* TaI adsorbed on Al-terminated Al3Ta(110) precovered with 17.2 Al per nm², 1.4 nm² cell: RPBE//rev-vdW-DF2 (remark: the same calculation in rev-vdW-DF2 missed its lab check on clean surfaces; the surface itself rearranges; an adsorbed state may be short-lived) formation energy relative to Ta(s), HI(g) and H2(g) 0.04 eV, adsorption energy penalty vs. the clean surface (positive = weaker binding) 0.10 eV
* splitting of surface-bound AlH(CH3)2 into surface-bound Al(CH3)2 and H on the Al/Ir-terminated (110) face of IrAl already carrying 9.8 adsorbed fluorine atoms per square nanometer, simulation cell of 1.02 nm² in the surface plane: harmonic transition-state theory on r2SCAN+rVV10//rev-vdW-DF2 (remark: the same calculation in rev-vdW-DF2 missed its lab check on clean surfaces' barriers; the surface itself rearranges; an adsorbed state may be short-lived; the layer has a lower arrangement that the search missed; the saddle has no imaginary mode on a rigid slab; the layer rearranges into a higher form than its reference, and a lower one may exist; the search may have missed a lower arrangement of the layer; may include a further rebuilding of the surface) log10 kb (s⁻¹ per site, unit coverages) at 300 °C 9.8